| compound | symmetry | method | result |
|---|---|---|---|
| AgIn6Sn | P-1 | r²SCAN | stiffness coefficient c44 14.0 GPa; stiffness coefficient c55 2.9 GPa; stiffness coefficient c66 7.3 GPa; stiffness coefficient c14 -0.9 GPa; stiffness coefficient c15 2.2 GPa; stiffness coefficient c16 2.2 GPa |
| ScNiAs | Pnma | r²SCAN | CIE 1976 lightness 75; redness (a*) 1; CIE 1976 b* coordinate 2; CIELAB chroma 3 |
| pyrite-type MgSe2 | - | r²SCAN | bandgap (r2SCAN, SOC not included) 2.08 eV |
| double perovskite Ba2NbO6Tm | - | r²SCAN | shear modulus of elasticity 93.3 GPa; Young's modulus (Y) 233 GPa; lateral contraction ratio ν 0.25; density 7.10 g cm⁻³; B 155 GPa; universal elastic anisotropy index 0.15 |
| RbK3Cu2As2 | Pm | r2SCAN+rVV10 | ΔH_f -0.43 eV atom⁻¹ |
| Ga3IrY4 | Pmm2 | r²SCAN | interband contribution to ε_2 at 3 eV 9.2; interband contribution to ε_2 at 5 eV 7.7 |
| CaCoGa4 | Pmma | r²SCAN | shear modulus of elasticity 51.9 GPa; Young's modulus (Y) 128 GPa; lateral contraction ratio ν 0.23; density 6.16 g cm⁻³; B 79.5 GPa; universal elastic anisotropy index 0.33 |
| CeF8Pb2 | C2/m | r2SCAN+rVV10 | n-type DOS effective mass 24 m_e; effective conduction band density of states (300 K) 2.9e+21 per cm³; gap to the next-higher conduction band 0.08 eV; hole eff. mass 3.3 m_e; hole density-of-states effective mass 4.7 m_e; valence-band effective DOS at room temperature 2.5e+20 per cm³ |
| Al2Cs3F9 | P63/mmc | r²SCAN | stiffness coefficient c11 48.3 GPa; stiffness coefficient c12 27.0 GPa; stiffness coefficient c13 13.8 GPa; stiffness coefficient c33 37.1 GPa; stiffness coefficient c44 12.4 GPa |
| Ba2Mg2CuP3 | P63/mmc | r²SCAN | basal-plane hole effective mass 0.35 m_e; m_h* (∥ c) 20 m_e |
| O5PaSiTl | C2/c | r²SCAN | electron effective mass at 17° from the normal to the bc plane 18 m_e |
| Al4Au3PdY2 | P-4m2 | r²SCAN | interband contribution to ε_2 at 0.5 eV 68; interband contribution to ε_2 at 0.75 eV 40; interband contribution to ε_2 at 1 eV 29; interband contribution to ε_2 at 1.25 eV 22; interband contribution to ε_2 at 1.5 eV 15; interband contribution to ε_2 at 2 eV 11 |